First-principles data

| formula | symmetry | functional | remark | E_mix (ref. PdAuAgSn2 and PdAuAgIn2, both P3m1) [meV per atom] |
|---|---|---|---|---|
| Pd3Au3Ag3In5Sn | R3, #146 | PET-OMat-S (machine-learned potential) | doubtful: the cell and its end members may not have kept one structure | -5.619 |